According to PBEsol, the (11-20) face of Fe-Pt-Pd-Ni compound FePtPdNi (R3m, #160) (5.3-Å-thick slab) has a work function φ of 4.86 eV. At the SOGGA level, the (010) surface of ScHf2Zr3N6 (C2/m) (4.8 Å film) shows a work function φ of 3.35 eV. According to r2SCAN+D3(BJ), the (100) face of La-In-Sn compound La3InSn3 (C2/m, #12) (11.4-Å-thick slab) has a work function φ of 3.10 eV. According to HSE06, the (100) face of MnPdP (manganese palladium phosphide) (P4/nmm, #129) (5.4-Å-thick slab) has a work function φ of 4.39 eV. According to PBEsol, the (010) face of double perovskite La2ZnRhO6 (5.7-Å-thick slab) has a work function φ of 4.95 eV. According to r2SCAN, the (100) face of Ca-Au-Bi compound CaAuBi2 (I4/mmm, #139) (9.4-Å-thick slab) has a work function φ of 3.94 eV. According to PBEsol, a film, in (10-10) orientation, of iron diboride (thickness ~10 Å, Co replacing the outermost Fe atoms) has a work function φ of 4.85 eV. According to vdW-DF-cx, the (010) face of Ta-Pt compound TaPt2 (Immm, #71) (9.8-Å-thick slab) has a work function φ of 4.54 eV. According to SCAN+rVV10, the (11-20) face of ScAl2Si2 (scandium aluminum silicide) (P-3m1, #164) (10.3-Å-thick slab) has a work function φ of 4.28 eV. At the PBEsol level, the (110) face of Sr2Ru3O8 (strontium ruthenium oxide) (C2/m, #12) (5.4-Å-thick slab) (remark: doubtful) shows a work function φ of 3.59 eV. According to r2SCAN, the (110) face of Sc-Rh-Al compound Sc3Rh2Al (P4/mmm, #123) (9.1-Å-thick slab) has a work function φ of 3.96 eV. At the rMS-RPBEl level, the (110) face of YAlC (yttrium aluminum carbide) (Cmcm, #63) (6.5-Å-thick slab) shows a work function φ of 2.76 eV.